At the r2SCAN level, substitutional aluminum on an tungsten site in a-W50Si20N30 (average over sites) (remark: not checked against measurements; a learned potential made the glass; some hops differ from the host atom's; only 2 sites gave a value; sites were chosen for an easy hop of the host's atom) shows a vacancy binding energy, E_b, with a neighbouring W vacancy (positive if attractive) of 0.29 eV and a vacancy-hop activation energy relative to W self-diffusion (migration barrier difference minus binding energy) of -1.25 eV.